(11-20)-oriented ZnMgTe2 surface (R3m, rhombohedral), 8.8 Å thin film
functional: HSE06@PBE
ionization potential: 5.99 eV

In7Bi (P-6m2), neutral In vacancy (site 1 of 3), 24-atom cell, In-rich
functional: r2SCAN
remark: doubtful: it includes the strain energy of another functional's geometry
defect formation energy: 0.05 eV